Computed values

Sc5AlN6 in No. 157 / LDA (remark: doubtful: it includes the strain energy of another functional's geometry) / AlN–ScN mixing energy (P63mc endmembers as reference): 62.95 meV per atom